Calculated properties

| crystal | system | theory | remark | F 1s BE (vs. EF, one-point calibration to experiment) [eV] |
|---|---|---|---|---|
| clean (0001) surface of cobalt | F atom (bonded to 3 Co of the surface) of reacted CF2 (split into CF (on Co) and F (on Co)), surface coverage 1.19 nm⁻² | RPBE ΔSCF on r²SCAN+rVV10 geometries | its lab check passed, but had no case like this; other products may be lower | 683.75 |